Calculated properties

At the HSE06 level, Ti3Co2Ir3 [P-62m] shows a volume of 13.5 Å³ per atom.
At the PBEsol level, hexagonal divanadium nitride shows a volume of 10.2 Å³ per atom.
At the HISS level, TiAgZnSn [P4mm] shows a volume of 18.0 Å³ per atom.
At the SOGGA level, Ta2V2CN [P3m1] shows a volume of 12.0 Å³ per atom.
At the PET-OMat-S (machine-learned potential) level, CaCu4In [F-43m] shows a volume of 15.9 Å³ per atom.
At the PET-OMat-S (machine-learned potential) level, ordered ZnTe0.25Se0.75 [Pm-3m] shows a volume of 20.8 Å³ per atom.
According to SCAN+rVV10, YGaH6 [R-3m] (-1% (0001) biaxial strain) has a volume of 8.3 Å³ per atom.
According to HISS, Ba2PdPtTe2 [Pc] has a volume of 29.1 Å³ per atom.